BaHfNb2O8 (P-3m1) / DFT (PBEsol) / compression modulus: 67 GPa
orthorhombic LaAuO$_{3}$ (Ama2), lattice parameters set to LaCuO$_{3}$ values / SevenNet-l3i5 (machine-learned potential) / compression modulus: 135 GPa